Relaxed structures from a DFT study of these cases:
- a Si vacancy with added H near the interface of SiO2 on Si(001) (model 2)
- a Si vacancy near the interface of SiO2 on Si(001) (model 2)

They can include metastable forms and reference structures, such as a clean host or a free molecule. Learned potentials proposed many of the starting structures, and made any amorphous part.

A periodic cell (H7O84Si166, charge +1), relaxed in r2SCAN:
257
Lattice="12.1738 0 0 0 12.1738 0 0.0833 -0.0539 29.9199" pbc="T T T"
H 12.124 8.202 0.079
Si 9.052 6.939 0.184
Si 7.009 10.745 0.557
Si 4.107 5.261 0.673
O 7.849 7.927 0.671
Si 0.924 0.404 0.833
O 8.603 5.566 0.919
Si 10.049 3.005 1.107
O 3.886 6.812 1.079
Si 11.149 7.753 1.089
H 3.518 1.232 1.153
Si 4.904 1.761 1.238
Si 0.013 4.09 1.235
O 2.038 11.426 1.173
Si 10.896 11.64 1.273
Si 7.314 8.836 1.949
O 2.98 9.104 1.917
Si 6.14 0.054 2.235
Si 8.726 4.596 2.235
Si 1.123 2.331 2.317
Si 4.732 3.765 2.379
Si 3.541 7.653 2.435
Si 9.914 1.146 2.504
Si 12.044 6.07 2.47
Si 10.983 9.649 2.479
Si 2.505 10.568 2.484
Si 6.733 4.274 3.547
Si 5.588 8.002 3.53
Si 9.026 9.187 3.643
Si 4.352 11.496 3.647
Si 7.923 0.657 3.662
Si 2.952 3.008 3.692
Si 1.789 6.677 3.714
Si 10.265 5.461 3.831
Si 11.639 1.809 3.899
Si 0.621 10.225 3.853
Si 6.127 6.123 4.915
Si 3.67 1.168 4.998
Si 7.302 2.48 5.011
Si 4.949 9.712 5.05
Si 2.386 4.84 5.064
Si 9.636 7.347 5.066
Si 8.489 10.991 5.051
Si 10.962 3.659 5.175
Si 1.223 8.431 5.187
Si 0.035 12.108 5.168
Si 4.287 5.479 6.323
Si 1.891 0.564 6.449
Si 5.481 1.829 6.373
Si 7.854 6.694 6.428
Si 3.106 9.094 6.429
Si 9.104 3.039 6.451
Si 0.612 4.273 6.5
Si 11.503 7.885 6.453
Si 6.716 10.346 6.453
Si 10.321 11.547 6.456
Si 4.877 3.662 7.736
Si 6.088 0.009 7.766
Si 9.715 1.214 7.815
Si 1.247 2.408 7.795
Si 8.496 4.872 7.801
Si 12.147 6.088 7.841
Si 3.684 7.267 7.767
Si 7.297 8.503 7.819
Si 10.942 9.719 7.811
Si 2.489 10.92 7.809
Si 3.068 3.046 9.141
Si 1.843 6.706 9.146
Si 0.627 10.321 9.145
Si 7.879 0.607 9.165
Si 11.585 1.794 9.151
Si 6.674 4.252 9.158
Si 10.327 5.458 9.182
Si 5.463 7.901 9.17
Si 9.14 9.083 9.179
Si 4.298 11.571 9.166
Si 3.66 1.217 10.524
Si 7.211 2.413 10.547
Si 10.953 3.618 10.509
Si 2.457 4.879 10.497
Si 6.095 6.088 10.529
Si 1.248 8.52 10.539
Si 4.879 9.74 10.529
Si 8.518 10.935 10.483
Si 12.192 12.133 10.518
Si 9.797 7.283 10.577
Si 9.102 2.946 11.816
Si 0.634 4.248 11.841
Si 10.352 11.477 11.842
Si 1.857 0.554 11.88
Si 4.269 5.484 11.896
Si 7.927 6.726 11.878
Si 3.051 9.173 11.909
Si 6.707 10.382 11.861
Si 5.377 1.859 12.004
Si 11.655 7.876 11.971
Si 8.503 4.808 13.1
Si 9.66 1.087 13.174
Si 1.214 2.401 13.151
Si 3.758 7.356 13.215
Si 7.435 8.628 13.236
Si 0.165 6.02 13.323
Si 11.001 9.722 13.307
Si 2.43 10.946 13.347
Si 6.003 12.136 13.277
Si 4.682 3.721 13.412
Si 11.533 1.736 14.381
Si 10.332 5.387 14.432
Si 6.73 4.194 14.55
Si 5.595 8.053 14.527
Si 7.852 0.496 14.587
Si 2.073 6.762 14.721
Si 9.211 9.168 14.735
Si 0.576 10.403 14.729
Si 4.245 11.514 14.744
Si 2.712 3.138 14.802
Si 6.603 6.259 15.624
Si 10.931 3.523 15.71
Si 9.586 7.093 15.838
Si 7.392 2.383 15.894
Si 12.12 0.146 15.983
Si 3.58 1.254 15.976
Si 1.156 8.52 16.023
Si 4.883 9.627 16.145
Si 8.497 10.992 16.145
O 8.021 6.64 16.377
Si 0.837 4.144 16.539
H 5.12 6.055 16.523
Si 3.44 6.15 16.744
O 0.48 5.712 17.035
Si 11.71 7.086 17.052
Si 10.1 0.259 17.22
Si 5.469 2.033 17.17
Si 9.37 2.563 17.188
Si 3.136 8.43 17.341
Si 1.769 0.747 17.377
Si 6.742 10.109 17.57
O 5.171 3.56 17.697
H 2.087 11.743 18.22
O 5.822 1.072 18.441
Si 1.464 2.873 18.406
Si 4.033 4.476 18.396
O 9.189 3.359 18.626
O 11.422 7.401 18.627
O 10.591 9.922 18.659
O 2.873 3.503 18.965
O 3.043 8.659 18.956
Si 5.929 11.742 19.047
Si 10.636 11.451 19.235
O 8.92 7.993 19.267
Si 7.37 8.53 19.351
Si 10.464 8.475 19.37
O 6.342 7.262 19.476
O 0.408 3.011 19.631
O 4.729 5.226 19.63
O 4.466 11.335 19.614
O 12.117 11.762 19.833
Si 8.968 3.123 20.219
O 6.92 11.718 20.325
O 8.154 1.756 20.413
O 9.563 11.654 20.44
Si 5.372 6.43 20.493
Si 2.964 8.39 20.559
H 7.246 9.284 20.613
O 2.349 0.078 20.825
O 11.056 8.698 20.848
O 8.169 4.344 20.909
Si 8.222 0.241 20.963
O 10.371 2.936 20.974
O 4.135 7.354 20.991
O 1.483 7.896 20.963
Si 3.652 11.301 21.011
Si 11.964 2.84 21.118
Si 0.772 -0.007 21.174
O 3.206 9.784 21.317
O 0.241 1.413 21.708
O 6.2 5.811 21.744
Si 12.211 7.943 21.701
O 11.679 6.429 21.796
O 0.243 3.953 22.174
Si 7.263 4.671 22.224
O 4.582 11.769 22.233
O 0.601 11.066 22.312
H 8.182 0.171 22.423
O 6.537 3.298 22.706
Si 11.988 5.317 22.914
O 0.088 8.688 23.139
O 8.156 5.177 23.486
Si 12.18 10.253 23.56
Si 4.561 0.009 23.794
O 4.87 1.585 23.828
O 1.067 5.847 23.762
O 10.662 10.767 23.79
O 10.731 5.221 23.901
Si 6.061 2.618 24.107
O 3.096 11.864 24.395
Si 9.337 4.769 24.539
O 9.455 3.161 24.702
O 5.676 11.413 24.654
O 8.169 10.631 24.785
O 7.264 1.82 24.858
O 0.91 10.502 24.884
O 5.489 3.788 25.046
O 3.189 5.207 24.989
O 5.544 6.383 24.95
O 6.261 8.895 24.965
Si 9.686 11.096 25.04
O 9.617 0.536 25.249
Si 1.611 5.417 25.206
Si 6.69 10.397 25.37
Si 8.775 1.907 25.454
Si 4.698 5.11 25.483
Si 2.341 10.967 25.5
O 0.921 3.994 25.619
Si 5.993 7.615 25.893
O 3.251 9.694 25.909
O 9.126 5.481 25.986
O 1.28 6.628 26.234
O 10.283 10.179 26.229
O 2.887 2.487 26.502
O 7.333 7.257 26.722
O 0.422 1.572 26.843
Si 1.353 2.922 26.766
O 2.122 11.776 26.879
O 8.743 2.241 27.034
O 4.813 7.911 26.958
O 6.647 10.538 27.001
O 4.686 5.151 27.102
H 3.588 2.597 27.154
Si 8.239 6.024 27.236
Si 3.689 9.001 27.317
O 11.991 8.505 27.509
Si 1.066 7.436 27.622
Si 11.103 9.878 27.578
Si 0.876 0.239 27.682
O 7.269 4.808 27.721
O 11.981 11.215 27.857
O 2.393 8.305 27.984
O 5.402 2.913 28.08
Si 5.738 4.507 28.133
O 1.163 3.698 28.156
O 5.485 0.297 28.285
O 4.384 10.068 28.334
Si 5.805 10.869 28.376
O 9.257 0.157 28.509
Si 8.854 1.727 28.547
O 9.12 6.571 28.493
O 0.881 6.278 28.759
O 9.98 9.791 28.77
Si 5.843 1.681 29.052
O 1.261 0.734 29.182
O 7.436 1.834 29.31
Si 1.297 4.79 29.315
O 9.863 2.644 29.417
O 5.473 5.129 29.595
Si 9.371 11.097 29.595
O 2.863 4.747 29.785

A periodic cell (H7O84Si166, charge +1), relaxed in r2SCAN:
257
Lattice="12.1738 0 0 0 12.1738 0 0.0833 -0.0539 29.9199" pbc="T T T"
H 12.111 8.158 0.068
Si 9.048 6.923 0.204
Si 7.023 10.725 0.55
Si 4.109 5.229 0.653
O 7.835 7.908 0.671
Si 0.914 0.397 0.841
O 8.587 5.55 0.933
H 3.507 1.208 1.13
Si 10.055 2.993 1.111
O 3.865 6.778 1.061
Si 11.142 7.734 1.093
Si 4.893 1.734 1.22
Si 0.019 4.08 1.22
O 2.025 11.407 1.153
Si 10.893 11.627 1.281
Si 7.302 8.818 1.946
O 2.966 9.077 1.894
Si 6.132 0.031 2.22
Si 8.718 4.572 2.242
Si 1.114 2.32 2.32
Si 4.724 3.738 2.365
Si 3.526 7.626 2.414
Si 9.903 1.133 2.503
Si 12.035 6.048 2.468
Si 10.972 9.63 2.475
Si 2.494 10.543 2.46
Si 6.718 4.243 3.546
Si 5.569 7.977 3.514
Si 9.012 9.163 3.634
Si 4.337 11.473 3.623
Si 7.909 0.638 3.651
Si 2.946 2.988 3.686
Si 1.778 6.655 3.706
Si 10.256 5.441 3.833
Si 0.614 10.202 3.837
Si 11.627 1.795 3.897
Si 6.105 6.099 4.903
Si 3.656 1.14 4.985
Si 7.279 2.446 5.012
Si 4.918 9.689 5.026
Si 8.47 10.968 5.034
Si 2.369 4.818 5.057
Si 9.616 7.329 5.062
Si 0.026 12.083 5.146
Si 10.942 3.636 5.176
Si 1.203 8.408 5.173
Si 4.266 5.454 6.317
Si 1.876 0.538 6.432
Si 5.457 1.789 6.379
Si 9.08 3.012 6.445
Si 7.827 6.677 6.417
Si 11.485 7.866 6.445
Si 3.082 9.069 6.412
Si 6.682 10.329 6.422
Si 10.312 11.513 6.424
Si 0.595 4.25 6.495
Si 4.851 3.632 7.728
Si 9.703 1.17 7.781
Si 1.223 2.375 7.78
Si 8.463 4.851 7.785
Si 12.118 6.066 7.83
Si 3.653 7.246 7.754
Si 7.251 8.5 7.787
Si 10.92 9.703 7.804
Si 2.464 10.893 7.791
Si 6.056 12.136 7.778
Si 7.884 0.551 9.134
Si 11.557 1.757 9.127
Si 3.039 3.008 9.127
Si 6.643 4.233 9.149
Si 1.81 6.687 9.132
Si 5.428 7.891 9.149
Si 9.088 9.082 9.137
Si 0.617 10.299 9.139
Si 10.289 5.441 9.163
Si 4.257 11.499 9.18
Si 3.644 1.176 10.51
Si 7.254 2.376 10.484
Si 10.909 3.579 10.47
Si 2.414 4.845 10.469
Si 6.05 6.088 10.503
Si 9.703 7.285 10.514
Si 1.209 8.496 10.537
Si 8.498 10.906 10.498
Si 12.164 12.111 10.516
Si 4.809 9.667 10.582
Si 9.085 2.943 11.823
Si 0.566 4.248 11.786
Si 1.857 0.495 11.882
Si 5.451 1.751 11.899
Si 4.219 5.47 11.852
Si 7.87 6.714 11.858
Si 11.532 7.909 11.87
Si 6.671 10.325 11.856
Si 10.341 11.465 11.867
Si 2.986 9.031 12.003
Si 1.175 2.415 13.114
Si 8.435 4.807 13.089
Si 9.679 1.098 13.185
Si 4.908 3.693 13.215
Si 12.091 6.05 13.164
Si 7.32 8.572 13.243
Si 10.967 9.696 13.325
Si 6.026 12.092 13.277
Si 3.565 7.146 13.379
Si 2.407 10.884 13.382
Si 3.131 2.742 14.314
Si 11.55 1.749 14.431
Si 10.212 5.42 14.42
Si 7.87 0.484 14.596
Si 6.738 4.273 14.598
Si 5.501 7.908 14.553
Si 1.633 6.424 14.707
Si 9.13 9.164 14.708
Si 4.27 11.441 14.741
Si 0.584 10.288 14.789
Si 11.012 3.627 15.689
Si 7.448 2.417 15.839
H 3.853 5.434 15.888
Si 6.466 6.244 15.909
Si 9.47 7.131 15.863
Si 12.143 0.118 15.998
Si 3.7 1.246 15.979
Si 1.143 8.325 16.082
Si 4.887 9.562 16.143
Si 8.52 10.986 16.172
Si 0.789 4.714 16.462
O 7.972 6.683 16.495
Si 9.413 2.65 17.15
Si 4.421 6.138 17.089
Si 10.123 0.317 17.249
Si 5.625 1.978 17.204
Si 11.47 7.26 17.219
Si 1.764 0.986 17.278
Si 3.249 8.241 17.32
O 12.201 5.815 17.438
Si 6.784 9.962 17.55
O 5.388 3.357 18.027
Si 1.531 3.198 18.17
H 2.145 -0.002 18.314
O 5.954 0.852 18.312
O 9.094 3.451 18.563
Si 4.34 4.42 18.648
O 11.153 7.688 18.743
O 2.932 3.649 18.874
O 3.064 8.51 18.929
O 10.198 10.12 18.909
Si 6.058 11.587 19.034
O 0.384 3.331 19.327
Si 10.611 11.63 19.352
O 6.278 7.094 19.517
Si 7.178 8.466 19.457
Si 10.258 8.681 19.628
O 8.75 8.112 19.743
O 4.609 11.228 19.657
O 12.167 11.719 19.834
O 4.893 4.907 20.082
Si 8.953 3.22 20.168
O 7.131 11.683 20.246
O 8.029 1.926 20.421
Si 2.963 8.289 20.536
H 6.688 9.262 20.604
O 9.716 12.078 20.63
Si 5.402 6.324 20.672
O 2.451 -0.006 20.76
O 10.415 2.9 20.762
Si 12.017 3.02 20.829
O 1.451 7.862 20.918
Si 8.222 0.428 20.997
O 8.288 4.468 20.96
O 4.091 7.22 21.022
O 11.077 8.919 20.991
Si 3.723 11.197 21.006
Si 0.873 0.104 21.092
O 0.495 1.644 21.345
O 3.231 9.689 21.277
Si 0.071 8.085 21.748
O 0.193 4.15 21.91
O 6.34 5.944 21.937
O 11.581 6.639 21.957
Si 7.39 4.749 22.298
O 4.614 11.639 22.266
H 8.042 0.361 22.447
O 0.619 11.417 22.413
O 6.659 3.364 22.729
Si 12.009 5.39 22.871
O 0.332 8.902 23.118
O 8.288 5.205 23.568
Si 0.099 10.441 23.573
O 4.996 1.561 23.697
O 1.152 5.808 23.688
Si 4.639 -0.002 23.788
O 10.711 10.794 23.804
O 10.858 5.152 23.957
Si 6.133 2.624 24.076
O 3.187 11.952 24.459
Si 9.455 4.749 24.605
O 5.741 11.414 24.675
O 9.531 3.14 24.757
O 8.22 10.611 24.779
O 7.315 1.827 24.858
O 5.602 6.344 24.936
O 6.318 8.875 24.944
O 0.958 10.67 24.93
O 5.484 3.742 25.029
O 3.227 5.221 24.993
Si 9.729 11.09 25.053
Si 1.641 5.399 25.161
O 9.648 0.523 25.296
Si 6.745 10.373 25.367
Si 8.811 1.896 25.482
Si 4.735 5.086 25.474
Si 2.414 11.045 25.542
O 0.964 3.969 25.573
Si 6.045 7.588 25.865
O 3.287 9.728 25.897
O 9.238 5.459 26.052
O 1.263 6.602 26.187
O 10.319 10.163 26.235
O 2.926 2.514 26.497
Si 1.379 2.915 26.74
O 7.382 7.227 26.7
O 0.465 1.551 26.819
O 4.849 7.899 26.907
O 6.694 10.5 27.001
O 2.212 11.803 26.956
O 8.735 2.228 27.059
O 4.736 5.132 27.092
H 3.608 2.567 27.175
Si 8.286 6.007 27.249
Si 3.727 8.987 27.28
O 12.026 8.49 27.502
Si 1.094 7.412 27.582
Si 11.146 9.866 27.578
Si 0.913 0.24 27.695
O 7.311 4.794 27.73
O 2.432 8.27 27.925
O 12.034 11.198 27.853
O 5.45 2.89 28.074
O 1.144 3.69 28.124
Si 5.777 4.487 28.13
O 5.518 0.269 28.269
O 4.423 10.03 28.322
Si 5.839 10.84 28.364
O 9.28 0.138 28.511
O 9.139 6.569 28.517
Si 8.864 1.704 28.564
O 0.918 6.266 28.734
O 10.024 9.778 28.773
Si 5.864 1.652 29.047
O 1.239 0.761 29.199
O 7.452 1.793 29.343
Si 1.308 4.772 29.289
O 9.872 2.63 29.423
O 5.488 5.105 29.591
Si 9.392 11.075 29.592
O 2.876 4.7 29.754

A periodic cell (H7O84Si166, charge +2, net moment 1 μB), relaxed in r2SCAN:
257
Lattice="12.1738 0 0 0 12.1738 0 0.0833 -0.0539 29.9199" pbc="T T T"
H 12.137 8.207 0.081
Si 9.059 6.932 0.173
Si 7.002 10.746 0.546
Si 4.115 5.265 0.67
O 7.863 7.924 0.677
Si 0.926 0.405 0.827
O 8.61 5.562 0.916
Si 10.055 3.001 1.098
O 3.904 6.817 1.09
Si 11.155 7.75 1.08
H 3.516 1.235 1.158
Si 4.904 1.761 1.23
Si 0.018 4.086 1.221
O 2.036 11.423 1.18
Si 10.895 11.64 1.27
Si 7.317 8.841 1.935
O 2.98 9.103 1.938
Si 6.138 0.052 2.228
Si 8.733 4.593 2.231
Si 1.127 2.331 2.31
Si 4.738 3.765 2.373
Si 3.549 7.654 2.44
Si 9.911 1.143 2.501
Si 12.052 6.066 2.459
Si 10.976 9.644 2.469
Si 2.502 10.57 2.489
Si 6.737 4.272 3.545
Si 5.601 8.001 3.549
Si 7.923 0.656 3.662
Si 2.957 3.006 3.685
Si 1.784 6.669 3.724
Si 9.025 9.184 3.656
Si 4.358 11.5 3.654
Si 10.273 5.458 3.829
Si 11.641 1.815 3.892
Si 0.608 10.229 3.862
Si 6.134 6.118 4.919
Si 3.669 1.17 4.999
Si 7.303 2.48 5.01
Si 2.395 4.833 5.065
Si 9.64 7.341 5.063
Si 4.948 9.712 5.051
Si 8.485 10.992 5.052
Si 10.968 3.659 5.175
Si 1.224 8.43 5.183
Si 0.025 12.112 5.167
Si 4.287 5.477 6.33
Si 1.891 0.57 6.449
Si 5.483 1.831 6.374
Si 9.104 3.04 6.45
Si 7.856 6.692 6.438
Si 3.104 9.096 6.439
Si 0.614 4.273 6.503
Si 11.499 7.884 6.462
Si 6.719 10.35 6.464
Si 10.32 11.55 6.465
Si 4.88 3.661 7.739
Si 6.084 0.012 7.769
Si 9.712 1.218 7.817
Si 1.248 2.408 7.798
Si 8.502 4.87 7.803
Si 12.155 6.087 7.843
Si 3.684 7.264 7.771
Si 7.297 8.504 7.822
Si 10.94 9.721 7.815
Si 2.482 10.922 7.809
Si 3.069 3.047 9.143
Si 7.881 0.61 9.17
Si 11.585 1.796 9.153
Si 6.673 4.253 9.161
Si 10.326 5.46 9.185
Si 1.841 6.709 9.153
Si 5.461 7.903 9.175
Si 9.14 9.085 9.187
Si 0.629 10.322 9.152
Si 4.298 11.574 9.169
Si 3.657 1.218 10.525
Si 7.208 2.415 10.549
Si 10.954 3.62 10.51
Si 2.458 4.879 10.499
Si 6.096 6.089 10.53
Si 1.246 8.521 10.545
Si 4.875 9.743 10.532
Si 8.514 10.939 10.487
Si 12.188 12.135 10.52
Si 9.799 7.283 10.581
Si 9.101 2.947 11.817
Si 0.632 4.25 11.844
Si 10.354 11.477 11.847
Si 1.858 0.556 11.883
Si 4.268 5.485 11.898
Si 7.924 6.728 11.88
Si 3.05 9.176 11.913
Si 6.706 10.383 11.864
Si 5.376 1.861 12.007
Si 11.654 7.876 11.976
Si 8.499 4.808 13.1
Si 9.658 1.088 13.175
Si 1.212 2.402 13.151
Si 3.757 7.357 13.217
Si 7.432 8.629 13.238
Si 0.164 6.021 13.328
Si 10.999 9.721 13.312
Si 6 12.137 13.28
Si 4.679 3.721 13.413
Si 2.427 10.948 13.351
Si 11.533 1.736 14.383
Si 10.329 5.386 14.433
Si 5.592 8.054 14.53
Si 7.852 0.496 14.59
Si 6.727 4.196 14.552
Si 2.073 6.763 14.723
Si 9.208 9.167 14.738
Si 0.575 10.404 14.732
Si 4.245 11.516 14.748
Si 2.709 3.139 14.806
Si 6.595 6.259 15.634
Si 10.925 3.521 15.709
Si 9.581 7.091 15.841
Si 7.39 2.384 15.894
Si 12.117 0.145 15.987
Si 3.576 1.255 15.98
Si 1.153 8.519 16.026
Si 4.883 9.63 16.149
Si 8.494 10.991 16.149
O 8.017 6.639 16.378
Si 0.831 4.139 16.542
H 5.135 6.059 16.543
Si 3.441 6.155 16.752
O 0.481 5.712 17.027
Si 11.707 7.084 17.055
Si 10.097 0.256 17.225
Si 5.468 2.034 17.175
Si 9.367 2.561 17.191
Si 3.134 8.436 17.346
Si 1.767 0.745 17.381
Si 6.74 10.109 17.577
O 5.168 3.562 17.693
H 2.088 11.739 18.218
O 5.823 1.073 18.441
Si 1.462 2.87 18.412
Si 4.034 4.475 18.402
O 9.191 3.362 18.623
O 11.419 7.395 18.627
O 10.589 9.916 18.653
O 2.871 3.502 18.962
O 3.039 8.663 18.957
Si 5.927 11.744 19.054
Si 10.634 11.442 19.238
O 8.918 7.989 19.265
Si 7.369 8.526 19.356
Si 10.462 8.472 19.371
O 6.338 7.261 19.473
O 0.401 3.006 19.628
O 4.728 5.226 19.634
O 4.46 11.339 19.611
O 12.116 11.756 19.83
Si 8.965 3.125 20.217
O 6.917 11.717 20.329
O 8.161 1.75 20.398
O 9.558 11.643 20.439
Si 5.37 6.432 20.497
Si 2.961 8.393 20.562
H 7.247 9.282 20.617
O 2.344 0.082 20.82
O 11.055 8.698 20.847
O 8.156 4.341 20.901
Si 8.223 0.24 20.963
O 10.367 2.947 20.977
O 4.133 7.357 20.989
O 1.481 7.897 20.962
Si 3.647 11.306 21.01
Si 11.96 2.84 21.119
Si 0.768 -0.009 21.173
O 3.203 9.789 21.316
O 0.229 1.409 21.705
O 6.198 5.815 21.746
Si 12.21 7.941 21.701
O 11.678 6.427 21.793
O 0.249 3.952 22.17
Si 7.26 4.672 22.222
O 4.578 11.775 22.23
O 0.602 11.065 22.312
H 8.187 0.179 22.423
O 6.534 3.301 22.708
Si 11.991 5.316 22.91
O 0.086 8.686 23.139
O 8.161 5.177 23.479
Si 12.179 10.251 23.558
Si 4.557 0.013 23.791
O 4.866 1.588 23.83
O 1.071 5.846 23.755
O 10.661 10.766 23.788
O 10.738 5.216 23.901
Si 6.059 2.618 24.107
O 3.092 11.864 24.392
Si 9.341 4.769 24.532
O 9.454 3.161 24.702
O 5.672 11.414 24.651
O 8.167 10.634 24.779
O 7.263 1.817 24.856
O 5.548 6.382 24.949
O 0.906 10.499 24.885
O 3.192 5.206 24.99
O 6.262 8.896 24.96
Si 9.684 11.097 25.035
O 5.493 3.786 25.053
Si 1.613 5.417 25.2
O 9.618 0.536 25.251
Si 8.773 1.906 25.449
Si 6.689 10.399 25.36
Si 4.701 5.11 25.481
Si 2.339 10.965 25.495
O 0.922 3.995 25.619
Si 5.995 7.616 25.889
O 3.25 9.692 25.905
O 9.129 5.482 25.98
O 1.28 6.628 26.228
O 10.276 10.181 26.229
O 2.888 2.465 26.49
O 7.335 7.26 26.722
O 0.422 1.573 26.844
Si 1.36 2.918 26.756
O 2.12 11.769 26.879
O 8.739 2.239 27.031
O 4.817 7.912 26.956
O 6.647 10.541 26.995
H 3.598 2.606 27.125
O 4.688 5.154 27.102
Si 8.241 6.026 27.225
Si 3.689 8.999 27.31
O 11.992 8.506 27.509
Si 1.067 7.437 27.613
Si 11.104 9.878 27.571
Si 0.876 0.237 27.676
O 7.275 4.811 27.722
O 11.976 11.217 27.861
O 2.394 8.302 27.982
O 5.407 2.917 28.08
Si 5.743 4.512 28.128
O 1.191 3.693 28.152
O 5.481 0.298 28.283
O 4.382 10.066 28.332
Si 5.798 10.871 28.359
O 9.259 0.155 28.51
Si 8.852 1.725 28.541
O 9.124 6.571 28.488
O 0.877 6.278 28.753
O 9.983 9.786 28.771
Si 5.845 1.683 29.044
O 1.263 0.729 29.18
O 7.437 1.827 29.313
Si 1.304 4.793 29.302
O 9.863 2.64 29.414
O 5.479 5.132 29.593
Si 9.372 11.091 29.585
O 2.862 4.763 29.799
